Simulation summary

r²SCAN+rVV10 gives SrPb4SeS4 (I4/m, No. 87) a formation enthalpy of -1.0 eV per atom.

rev-vdW-DF2 predicts that NaLa2BiSe2 (P-3m1) has a formation enthalpy of -1.5 eV per atom.

r²SCAN+U+rVV10 predicts that Ca5MnCl12 (C2/m, No. 12) has a formation enthalpy of -2.5 eV per atom.

r²SCAN+rVV10 gives Bi2Sb (Pmma) a formation enthalpy of 0.0 eV per atom.

r²SCAN+rVV10 gives Y2CTe (R-3m) a formation enthalpy of -1.1 eV per atom.

r2SCAN meta-GGA predicts that Nd2Zr3O9 (P-1, No. 2) has a formation enthalpy of -3.8 eV per atom.

HSE06 hybrid DFT predicts that GaRh3S6 (P2_1, No. 4) has a formation enthalpy of -0.7 eV per atom.

r2SCAN meta-GGA predicts that rutile-type IrO2 has a formation enthalpy of -1.0 eV per atom. As measured, IrO2 (P42/mnm) has a formation enthalpy of -242 kJ/mol.

r²SCAN+rVV10 predicts that In6Ga4Te25 (P4/m) has a formation enthalpy of -0.3 eV per atom.

r²SCAN+rVV10 predicts that CoSn3F3 (Im-3, No. 204) has a formation enthalpy of -1.6 eV per atom.

r2SCAN meta-GGA gives Hf15SiO32 (I-42m) a formation enthalpy of -3.7 eV per atom.

r2SCAN meta-GGA predicts that ErHg2In (Fm-3m) has a formation enthalpy of -0.4 eV per atom.

r2SCAN meta-GGA gives Ca4MnGe (P4/nmm, No. 129) a formation enthalpy of -0.3 eV per atom.

r²SCAN0 predicts that Rb3Ba2WReSiO12 (P-1, No. 2) has a formation enthalpy of -2.5 eV per atom.

r2SCAN meta-GGA predicts that ZnWN2 (R3m, No. 160) has a formation enthalpy of -0.4 eV per atom.

r²SCANh gives ordered CaCd0.5Zn0.5Ti2O6 (Pmmn, No. 59) a formation enthalpy of -3.0 eV per atom.

r²SCAN+rVV10 gives Pt4Hf3S14 (P-3, No. 147) a formation enthalpy of -1.0 eV per atom.

r2SCAN meta-GGA predicts that Hf2CN (Fd-3m, No. 227) has a formation enthalpy of -1.6 eV per atom.

r2SCAN meta-GGA gives Al2SiO5 (C2/c, No. 15) a formation enthalpy of -3.2 eV per atom. Measurements on Al2SiO5 (sillimanite, Pnma) find a formation enthalpy of -2587.8 kJ/mol (298 K).

rev-vdW-DF2 gives 3R-TaS2 a formation enthalpy of -1.1 eV per atom. When TaS2 (phase not stated) is measured, the formation enthalpy is -354 kJ/mol (298.15 K).

HSE06+D3 predicts that BaBiO2I (I4_1/amd, No. 141) has a formation enthalpy of -2.0 eV per atom.

r²SCAN+U gives LiMnF3 (R-3, No. 148) a formation enthalpy of -3.0 eV per atom.

r2SCAN meta-GGA gives Al2H3F3 (P1, No. 1) a formation enthalpy of -1.9 eV per atom.

r2SCAN meta-GGA gives ordered HfTe0.75Se1.25 (P3m1, No. 156) a formation enthalpy of -1.4 eV per atom.

r2SCAN meta-GGA gives Ti5Al2C3 MAX phase a formation enthalpy of -0.8 eV per atom.

HSE06+D3 gives α-PtO2 (P6_3mc, No. 186) a formation enthalpy of -0.4 eV per atom. Experimentally, PtO2 (phase not stated) has a formation enthalpy of -133.98 kJ/mol (298 K).

r2SCAN meta-GGA predicts that AgZn2GaSe4 (P-42m, No. 111) has a formation enthalpy of -0.7 eV per atom.

r²SCAN+U gives Mn2HF3 (P4/nmm, No. 129) a formation enthalpy of -2.1 eV per atom.

r2SCAN meta-GGA predicts that BaCu3Au2 (P6/mmm) has a formation enthalpy of -0.2 eV per atom.

r2SCAN meta-GGA gives BeSiB2As4 (I-4, No. 82) a formation enthalpy of -0.1 eV per atom.

r2SCAN meta-GGA predicts that Be3MnSe4 (I-42m, No. 121) has a formation enthalpy of -0.9 eV per atom.

r²SCANh predicts that Ag2HgSiTe4 (I-42m) has a formation enthalpy of -0.2 eV per atom.